Calculated properties

| Formula | Symmetry | Case | observed | Functional | Remark | Result |
|---|---|---|---|---|---|---|
| alpha-mercury sulfide | - | - | density = 8.19 g/cm³ (cinnabar); HgS (phase not stated): cohesive energy = 391 kJ/mol, or 2.03 eV per atom (heats of formation) | r2SCAN+rVV10 | - | mass per unit volume 8.11 g/cm3; cohesive energy 2.15 eV atom⁻¹ |
| Ag10Cu8Mg2O15 | I41/a | - | - | r2SCAN+rVV10 | - | largest atomic magnetic moment 0.60 Bohr magnetons; μ_0M_s 0.00 T; energy change from FM to the most stable non-FM ordering -34 meV per magnetic atom |
| Cu2MgGeSe4 | Pmn2_1 | - | - | DFT-HSE06 | - | calculated Eg^dir 1.37 eV |
| Al2Ge2O7 | P-1 | - | - | DFT-HSE06 | - | calculated bandgap 5.3 eV |
| CaV4O9 | P4/n | - | - | r2SCAN+U | - | calculated Eg^dir 2.33 eV |
| Li6Nb4Mn5H30 | Imm2 | - | - | DFT-r2SCAN | the magnetic order is undecided | magnetic moment per atom 0.0 μ_B/atom |
| CoNi5 | F-43m | - | - | DFT-r2SCAN | - | magnetic moment per atom 0.9 μ_B/atom |
| V3Sn | Pm-3n | (211) surface | - | DFT-r2SCAN | - | WF 4.2 eV |
| CaAlSi4N7 (11-20) | P6_3mc | - | - | DFT-r2SCAN | - | E_surf 2.2 J m-2 |
| Tm2GeTe4 | P2/c | - | - | r2SCAN+rVV10 | - | average volume per atom 31 Å³/atom |
| TaGaC | Ama2 | - | - | DFT-r2SCAN | - | mass per unit volume 10.47 g/cm3; energy above the convex hull of competing phases 43 meV per atom; cohesive energy 6.55 eV atom⁻¹; electronic density of states at the Fermi level N(EF) 0.29 per eV per atom |
| CuTiO2(TeO3) | Pna21 | - | - | r2SCAN+rVV10 | - | largest atomic magnetic moment 0.65 Bohr magnetons; μ_0M_s 0.00 T; energy change from FM to the most stable non-FM ordering -14 meV per magnetic atom |
| ZnSnSiO5 | P-1 | - | - | r2SCAN+rVV10 | - | formation energy from the elements -2.3 eV atom⁻¹ |
| Mg3MnO4 | R-3m | - | - | DFT-r2SCAN | - | magnetic moment per atom 0.0 μ_B/atom |
| Ba3Mo2As4 | Cm | - | - | DFT-r2SCAN | - | formation energy from the elements -0.9 eV atom⁻¹ |
| AgInS2 (silver indium sulfide) | Fd-3m | (311)-oriented surface | - | DFT-r2SCAN | may be polar | E_surf 0.6 J m-2 |
| L12 Ni3Pt | Pm-3m | - | - | DFT-r2SCAN | - | ferromagnetic stabilization energy at fixed geometry 84.9 meV per magnetic atom; Δ(E_AFM − EFM) per +1% volumetric strain 1.19 meV per magnetic atom; relative volume difference between parallel and antiparallel spin alignments (parallel minus antiparallel) 0.53 %; ratio of local moment magnitudes in the ferromagnetic state to those in the antiferromagnetic state 1.56 |
| FeTiSnO6 | P42nm | - | - | r2SCAN+U+rVV10 | - | average volume per atom 11 Å³/atom |
| CrTh2N4 | I4/mmm | - | - | DFT-r2SCAN | the magnetic order is undecided | largest atomic magnetic moment 1.49 Bohr magnetons; μ_0M_s 0.00 T; spin polarization ratio at the Fermi energy (absolute value) 0.00 % |
| Ba3B2 | P63/mcm | - | - | DFT-r2SCAN | - | calculated bandgap 0.0 eV |
| Er2Mn3Si | R-3m | - | - | DFT-r2SCAN | 4f moments left out | magnetic moment per atom 0.0 μ_B/atom |
| Fe2SeS2 | P-1 | - | - | r2SCAN+rVV10 | - | average volume per atom 17 Å³/atom |
| CsFeO2 | P4_2/ncm | - | - | r2SCAN+U, by a search for non-collinear orders | - | total magnetic moment allowing for noncollinear order 0.00 μB per formula unit |
| BiMnO3 (bismuth manganite) | R3 | - | BiMnO3 (monoclinic distorted perovskite): Curie-Weiss temperature = 130 K (magnetic susceptibility) | r2SCAN+U fit to orders | from a doubtful fit | Weiss constant from a fit to ordered spin states 1094 K |
| LuFe6Ga6 | Immm | - | - | DFT-r2SCAN | - | magnetic moment per atom 1.0 μ_B/atom |
| Ag2InAlO4 | C2/m | - | - | DFT-r2SCAN | - | mass per unit volume 6.82 g/cm3; energy above the convex hull of competing phases 43 meV per atom; cohesive energy 4.56 eV atom⁻¹ |
| Ba2Sn | Fm-3m | - | - | the RPA on formation and cohesion (on r2SCAN's orbitals) | from white Sn | E_f (RPA) -0.67 eV atom⁻¹ |
| GeTaS4 | P2_1/m | - | - | r2SCAN+rVV10 | - | formation energy from the elements -0.7 eV atom⁻¹ |
| Cu3Zn2O5 | I4/mmm | - | - | DFT-r2SCAN | the magnetic order is undecided | largest atomic magnetic moment 0.55 Bohr magnetons; μ_0M_s 0.00 T; spin polarization ratio at the Fermi energy (absolute value) 0.00 % |
| TiVB4 | P6/mmm | - | - | DFT-r2SCAN | - | mass per unit volume 4.84 g/cm3; energy above the convex hull of competing phases 4 meV per atom; cohesive energy 6.63 eV atom⁻¹; electronic density of states at the Fermi level N(EF) 0.31 per eV per atom |
| Y4B | Cmcm | - | - | DFT-r2SCAN | - | calculated bandgap 0.0 eV |
| TaVSbTe6 | P-3 | - | - | r2SCAN+rVV10 | - | formation energy from the elements -0.3 eV atom⁻¹ |